DFT results

| crystal | symmetry | system | functional | remark | ionization potential (IP) [eV] |
|---|---|---|---|---|---|
| orthorhombic hafnium(IV) oxide (HfO2) | Pbca | (0 0 1) slab, film 15.1 angstroms in thickness | r2SCAN | - | 7.5 |
| hexagonal GaInSe2 | P6_3mc | two-dimensional (2D) nanosheet, 1L | HSEsol | doubtful | 6.5 |
| Pt4S3Se3Te2 | - | two-dimensional (2D) nanosheet | LDA | doubtful | 5.1 |
| rhombohedral BiSbSe2Te | R3m | two-dimensional (2D) nanosheet, 1L | optB86b-vdW | - | 5.7 |